r²SCAN + SOC + Boltzmann transport with a constant mean free path predicts that Ge₂Ni₂Sr (I4/mmm, #139) (structure optimized with r2SCAN) (remark: the same calculation in r2SCAN missed its lab check) has an apparent carrier concentration from the magnitude of the mean Hall coefficient at 295 K of 24.1 ×10²² cm⁻³ and a μ_H/λ at 295 K (mean free path λ in nm) of 0.244 cm2/V·s.
DFT (PBEsol) gives rutile TiO2 with 4 In for Ti and 2 O vacancies in 8 formula units (lowest arrangement found, stress-free, space group Imma, the ideal rutile cell's axes a ≤ b) (remark: not checked against measurements; the rutile cell is probably only metastable) an a-axis lattice constant of 4.757 angstrom, a cell length b of 4.757 angstrom, a lattice parameter c of 3.183 angstrom, a unit-cell volume per formula unit (V/Z) of 35.86 Å³ and a max(abs(α − 90°), abs(β − 90°), abs(γ − 90°)) of 5.4 °.
transition-state theory on r²SCAN+rVV10 predicts that (cyclopentadienyl)indium adsorbed on bare molybdenum(110) (1.12 nm² slab cell, gas phase at 10 Pa) (remark: the adsorbed molecule has a nearly broken bond) has a log10 of the equilibrium fractional coverage by the intact molecule at 250 °C, ignoring reactions of 0.0.
scalar-relativistic LDA predicts that a neutral Al atom interacting with a neutral K atom in vacuum (lowest-energy electronic solution found, vs. two non-interacting atoms) (remark: not checked against measurements) has an interatomic potential energy U(r) at r = 0.4 Å of 1156.5 eV, an interatomic potential energy U(r) at r = 0.45 Å of 837.9 eV, an interatomic potential energy U(r) at r = 0.5 Å of 618.8 eV, an interatomic potential energy U(r) at r = 0.6 Å of 361.9 eV, an interatomic potential energy U(r) at r = 0.7 Å of 230.1 eV and an interatomic potential energy U(r) at r = 0.8 Å of 156.6 eV.